Bi4SnTe7 (space group P-3m1); r2SCAN+rVV10; net magnetic moment: 0.00 μB/atom
MnCo5Zn4 (space group P4/mmm); r2SCAN; net magnetic moment: 0.34 μB/atom
Ba3(BO3)2 (space group R-3c, no. 167); r2SCAN; net magnetic moment: 0.00 μB/atom
Zr5Sn3B (space group P63/mcm, no. 193); r2SCAN+rVV10; net magnetic moment: 0.00 μB/atom
Rb6O2Te (space group P4/mmm, no. 123); r2SCAN; net magnetic moment: 0.00 μB/atom
SrRuSi (space group P4/nmm, no. 129); r2SCAN; net magnetic moment: 0.00 μB/atom
NaGaP (space group C2/m, no. 12); r2SCAN; net magnetic moment: 0.00 μB/atom
Hf3MnN (space group Cmcm, no. 63); r2SCAN; net magnetic moment: 0.00 μB/atom
LiRh (space group P-6m2, no. 187); r2SCAN (remark: the magnetic order is undecided); net magnetic moment: 0.00 μB/atom
γ-B; r2SCAN; net magnetic moment: 0.00 μB/atom
trirutile LiFe2F6 (space group P42nm, no. 102); r2SCAN+U; net magnetic moment: 0.00 μB/atom
Bi2O2S (space group I4/mmm); r2SCAN+rVV10; net magnetic moment: 0.00 μB/atom
Ir3Zn2Si (space group Cmmm, no. 65); r2SCAN; net magnetic moment: 0.00 μB/atom
SrW2O6 (space group C2/m, no. 12); r2SCAN; net magnetic moment: 0.00 μB/atom
NbMnB3 (space group Cmcm, no. 63); r2SCAN; net magnetic moment: 0.00 μB/atom
GdVO4 (space group I41/amd); r2SCAN; net magnetic moment: 0.00 μB/atom
InAlO2 (space group R-3m); r2SCAN+rVV10; net magnetic moment: 0.00 μB/atom
stannite Cu2CdSiTe4 (space group I-42m); HSE06+D3; net magnetic moment: 0.00 μB/atom
LiCdFeF6 (space group P-31c); r2SCANh; net magnetic moment: 0.00 μB/atom
Fe3Al2Si (space group P-3m1, no. 164); r2SCAN (remark: the magnetic order is undecided); net magnetic moment: 0.00 μB/atom
SrY2Te4 (space group P2/m, no. 10); r2SCAN+rVV10; net magnetic moment: 0.00 μB/atom
C6ON4 (space group P21/c, no. 14); r2SCAN+D4; net magnetic moment: 0.00 μB/atom
Fe5Ir3 (space group Cmmm, no. 65); r2SCAN; net magnetic moment: 2.31 μB/atom
K2CoO2 (space group P21/c, no. 14); r2SCAN; net magnetic moment: 0.00 μB/atom
Mg2ZnP2 (space group P3m1, no. 156); r2SCAN+rVV10; net magnetic moment: 0.00 μB/atom
Al2VTe4 (space group P-3m1, no. 164); r2SCAN+rVV10; net magnetic moment: 0.00 μB/atom
ScPd3Sn (space group Cmcm, no. 63); r2SCAN; net magnetic moment: 0.00 μB/atom
Al5O3N3 (space group Pmm2, no. 25); r2SCAN; net magnetic moment: 0.00 μB/atom
SrLaMnSbO6 (space group Pc, no. 7); r2SCAN; net magnetic moment: 0.00 μB/atom
Sc4TaN5 (space group I4/m, no. 87); r2SCAN; net magnetic moment: 0.00 μB/atom
AgAsF6 (space group Fm-3m, no. 225); r2SCAN; net magnetic moment: 0.00 μB/atom
Mn3Co2 (space group R-3m, no. 166); r2SCAN; net magnetic moment: 0.00 μB/atom